The F$_{\mathrm{i}}$ defect in quartz-type GeO$_{2}$ was studied in HSE06 hybrid DFT (remark: a lower state may be missing; this method missed its lab check on levels), where its PL band maximum ħω_max for radiative capture of a CBM electron in charge state 0 equals 1.29 eV.